Calculated properties

compound & space group & system & functional & remark & result \\
\hline
rhombohedral BeZnSeTe & R3m, No. 160 & - & HSE06 & - & calculated widest gap near the Fermi level 2.413 eV; calculated gap between filled and empty levels 2.413 eV \\
monoclinic Li$_{2}$NbO$_{3}$ & C2/m, No. 12 & Sb$_{Nb}$ defect, 1 in 6 & DD-r2SCANH & doubtful & calculated widest gap near the Fermi level 2.462 eV \\
monoclinic NaCu$_{2}$H$_{2}$Se$_{2}$O$_{10}$ & C2/m, No. 12 & neutral V$_{O}$ defect (site 2 of 4), 34-atom cell & PBEsol & - & calculated widest gap near the Fermi level 1.297 eV; calculated gap between filled and empty levels 0.000 eV \\
tetragonal HfGeO$_{4}$ & I4$_{1}$/a, No. 88 & Co$_{Ge}$ defect, 1 in 8 & r2SCAN & - & calculated widest gap near the Fermi level 2.123 eV; calculated gap between filled and empty levels 0.785 eV \\
orthorhombic ordered Cd$_{0.5}$Zn$_{0.5}$S & Pmm2, No. 25 & P$_{S}$ defect (next to 4 Cd), 1 in 12 & M06-SX & - & calculated widest gap near the Fermi level 1.430 eV; calculated gap between filled and empty levels 0.000 eV \\
orthorhombic Sc$_{3}$InAl$_{2}$N$_{6}$ & Pmmm, No. 47 & Ge$_{Al}$ defect, 1 in 8 & PBEsol & - & calculated widest gap near the Fermi level 0.577 eV; calculated gap between filled and empty levels 0.000 eV \\
monoclinic In$_{4}$Al$_{3}$Sb$_{7}$ & Cm, No. 8 & - & HSE06 & - & calculated widest gap near the Fermi level 1.076 eV; calculated gap between filled and empty levels 1.076 eV \\
orthorhombic InGa$_{2}$As$_{3}$ & Pmm2, No. 25 & - & r2SCAN & - & calculated widest gap near the Fermi level 0.437 eV; calculated gap between filled and empty levels 0.437 eV \\